1. Ir Σ5(210) GB with P inserted into cavity 1: PET-MAD (a learned potential) average segregation energy per defect -1.59 eV, GB energy -0.136 J/m^2, excess free volume 0.827 Å
2. Ga for Si in plane 2 (site 1, with 4 Si as neighbours) at a contact of amorphous Ti0.50Si0.50 on Si, sample 14: r2SCAN (VASP, relaxed) ΔE_seg (bulk reference) -0.841 eV, shift in the Schottky barrier for electrons 0.141 eV, dopant-induced volume change -0.976 Å³
3. B for Si in plane 3 (site 1, with 4 Si as neighbours) at a contact of amorphous Ni0.50Si0.50 on Si, sample 1: a tunnelling model on r2SCAN (VASP, relaxed, k points: 4) log10(contact resistivity in ohm-cm²) -9.34
4. substitutional phosphorus impurity at the a-Ti0.50(Si,Ge)0.50-on-Si0.5Ge0.5 contact (sample 9, atomic plane 3, Si site 2, first shell of 2 Ge and 2 Si): r2SCAN (VASP, relaxed, k points: 4) ΔE_seg (bulk reference) -0.18 eV, shift in the Schottky barrier for electrons -0.391 eV, dopant-induced volume change 3.48 Å³
5. Al-on-Si defect in atomic layer 4 (site 1, next to 4 Si atoms) of the Si/amorphous Mo0.33Si0.67 junction, sample 3: PET-MAD (a learned potential, unrelaxed) ΔE_seg (bulk reference) 0.271 eV
6. O2/Rh(111) (clean surface): BEEF-vdW (VASP, free layers: 2, layers: 4) O2 dissociation barrier 0.00 eV, dissociative adsorption energy of O2 -3.65 eV, surface work function φ prior to O2 adsorption 5.37 eV
7. O/Al/Pt/Al(111) at -4.9% strain: PET-MAD (a learned potential) adsorption energy of atomic oxygen at 1/4 monolayer coverage -5.24 eV, differential adsorption energy of oxygen on going from 1/4 to 1/2 monolayer -5.69 eV, O adsorption energy (θ = 1/2 → 1 ML) -6.19 eV, out-of-plane O vibration frequency at 1/4 monolayer 470 1/cm
8. O/Re(1 ML)/Pt/Pd(111) (ε = -2%): the mean of r2SCAN and BEEF-vdW adsorption energy of atomic oxygen at 1/4 monolayer coverage -3.33 eV, differential adsorption energy of oxygen on going from 1/4 to 1/2 monolayer -3.21 eV, O adsorption energy (θ = 1/2 → 1 ML) -2.91 eV, out-of-plane O vibration frequency at 1/4 monolayer 523 1/cm, energy change ΔE for reversing the order of the top two layers beneath an oxygen adlayer 0.80 eV per atom
9. oxygen on V(110) at -4.8% strain: PET-MAD (a learned potential) adsorption energy of atomic oxygen at 1/4 monolayer coverage -6.43 eV, differential adsorption energy of oxygen on going from 1/4 to 1/2 monolayer -5.30 eV, O adsorption energy (θ = 1/2 → 1 ML) -4.07 eV, out-of-plane O vibration frequency at 1/4 monolayer 553 1/cm
10. Σ19(116) Cu grain boundary with C at interstitial sites 1 and 3 and at the loose substitutional site in a 2-fold supercell: PET-MAD (a learned potential) average segregation energy per defect -0.594 eV, excess free volume 0.513 Å
11. Ge hopping along O-Zn(for Si⁴⁺)-O at a Si(110)/SiO2 interface, model D (around 8: Si-O-Si 127° and 136°): PET-MAD (a learned potential) formation energy with the atom's chemical potential taken in crystalline Si -1.77 eV, migration energy barrier 1.67 eV
12. Si diffusion across the Si²⁺-O-Si²⁺ bridge with its first Si²⁺ replaced by Ge at the SiO2/Si(001) interface (model A, site 10, Si-O-Si bond angle 139°, strain +6.0%): r2SCAN (VASP, on a learned potential's structure) site energy difference (final site minus initial site) 0.913 eV, migration energy barrier 2.17 eV